DFT results

Calculations on an O atom (bonded to 1 In and 2 Ga; 2.74 Å from the defect) at interstitial H (charge -1; as H on metal; nearest metals Ga at 1.8 Å, In at 1.9 Å, In at 2.7 Å, Ga at 2.9 Å and Ga at 3.4 Å) in a-In-Ga-O (cation ratio In:Ga = 1:2) with LAK on r2SCAN geometries (remark: such values missed their lab check; a learned potential made the glass; usually not the lowest form at this charge) yield an oxygen-17 quadrupolar coupling C_Q of 3.23 MHz.
With TASK on r2SCAN+rVV10 geometries, we obtain for niobium-doped 2H-MoTe2 (P63/mmc) at a doping concentration of 1.6×10²¹ cm⁻³ (12.5% of Mo sites) (bulk layered structure, periodically repeated neutral impurities, r2SCAN+rVV10 lattice of the pure host, spin-orbit coupling not included) (remark: the same calculation in HSE06 missed its lab check) a theoretical Δ(EC − EV) on doping for the host-like band edges of -0.072 eV.
With DD-PBE0, we obtain for H interstitial in 2:3:1 (In:Ga:Zn) amorphous In-Ga-Zn oxide (N = 174 atoms, sample 5) (remark: a learned potential made the glass; not checked against measurements) a (+1/-1) CTL below the CBM (minimum-energy site for each charge, hydridic H only at -1) of -0.45 eV and a defect level +1/-1 below EC (positive = below the CBM), with each charge state at its minimum-energy site of -0.30 eV.
Calculations on the recoil ejection of SiCl from the surface of HCl-treated Si(111) (starting termination of one H per top Si, uptake of 0.9 HCl per nm²) (recoil group: whole SiCl, direction: outward normal, Si-Si bonds to surface: 3, depth of group's Si below highest atom: 2.24 Å, cell: 1.15 nm², temperature: 0 K) with r2SCAN (remark: Bader's method divides the host's own bonds unreliably) yield a net Bader charge of the kicked silicon atom prior to recoil of 0.60 e and an avg. Bader charge (bonded Si neighbors, pre-kick) of 0.00 e.
With r2SCAN, we obtain for an O atom (neighbours Ga at 1.87 Å (which has 3 O), In at 2.06 Å (5 O), In at 2.15 Å (6 O); 3.54 Å from the defect) at an O vacancy holding one H (charge -1; as H on metal; the missing O was bonded to 2 In, 1 Ga and 1 Zn; nearest metals Ga at 1.9 Å, Zn at 1.9 Å, In at 2.1 Å, In at 2.3 Å and In at 3.7 Å) in amorphous mixed oxide of indium, gallium and zinc in the atomic proportions 3:1:2 (remark: not checked against measurements; a learned potential made the glass; metals trap two of the electrons, and in HSE06 such forms are almost never as stable as charge +1; without the cell's charged background, about 0.2 eV higher per unit of positive charge; with the core hole its sign may differ) an O 1s BE shift (initial state only) vs. mean O BE of the defect-free film of -0.15 eV and an initial-state contribution to the O 1s binding energy shift, referenced to the same atom with no defect present of -0.66 eV.
With r2SCAN, we obtain for zinc substituting for barium in tetragonal barium titanate (remark: the perfect host is probably unstable at 0 K; the spin is unsure) a no. of unpaired electrons for defect charge +1 of 1 and a no. of unpaired electrons for defect charge 0 of 0.0.
Calculations on the etch step (*O)SnF3 + HF(g) + H2O(g) → *OH + H2O(g) + SnF4(g) (HF breaking the last Sn-O back bond, with H2O as the proton's relay; once the site has reacted with 2 HF; Sn in place of the reacting Si atom; the site also has a dative bond to *OH) on (101) surface of α-cristobalite SiO2 with a single-silanol density of 4.9 nm⁻² (cell area 1.63 nm²) with rev-vdW-DF2//r2SCAN+rVV10 (remark: not checked against measurements; other bonds change too) yield an overall reaction energy (isolated reactants to isolated products) of 0.89 eV and a reaction energy from separated reactants to adsorbed products of -1.10 eV.
With rev-vdW-DF2, we obtain for Sc(CH3NCH2)* on Al/Sc-terminated Al3Sc(111) a Sc–N bond distance in the adsorbate of 2.09 Å and a maximum C-N bond length within the adsorbate of 1.47 Å.
With HISS, we obtain for interstitial H near the interface of amorphous Al2O3 on β-Ga2O3(-201) (1.1 Å into the amorphous Al2O3 from interface 2, bonded to 1 O at charge +1, bonded to 1 Ga at charge -1, Fermi level at the VBM of β-Ga2O3, against H2 molecules) (remark: one site in one model; not checked against measurements) a ΔEf, charge state +1 of -4.07 eV and a ΔEf, charge state -1 of 5.22 eV.
With PBEsol, we obtain for rock-salt BaO (stress-free, space group Fm-3m) (remark: not checked against measurements) a lowest non-acoustic phonon frequency at the gamma point (16-atom cell, LO-TO splitting omitted) of 58 cm^-1 and a frequency of the hardest optical Γ mode in the 16-atom cell with no LO-TO correction of 379 cm^-1.
Calculations on the surface reaction Mo(NH2)(ads) → Mo(NH)(ads) + H(ads) on the Mo/N-terminated (001) plane of β-Mo2N with harmonic transition-state theory on optB88-vdW//rev-vdW-DF2 (remark: the same calculation in rev-vdW-DF2 missed its lab check on barriers) yield a log10 of the forward rate constant in s⁻¹ at 200 °C of 1.4, a log10 of the forward rate constant in s⁻¹ at 300 °C of 3.5 and a log10 of the forward rate constant in s⁻¹ at 400 °C of 5.0.
Calculations on gaseous Ir(O2CH)2 (name: bis(formato)iridium) with binary-encounter-Bethe (BEB) theory on Hartree-Fock orbitals with an ωB97M-V threshold (remark: not checked against measurements; Hartree-Fock's electronic state may differ from DFT's) yield a peak electron-impact total ionization cross section (TICS) of 13.8 Å² and an electron impact energy at maximum σ_ion of 94 eV.